BaCd₂ (space group Fd3̄m) by MS-PBEl => mean atomic volume 30.8 Å3/atom
FrRb3Br4 (space group Cmmm) by PBEsol => mean atomic volume 42.5 Å3/atom
CsNa₂Bi (space group Pmmn), under 1.5 GPa pressure by r2SCAN+SOC => mean atomic volume 32.0 Å3/atom
Be₂CuInTe₄ (space group I4̄2m) by LDA => mean atomic volume 24.9 Å3/atom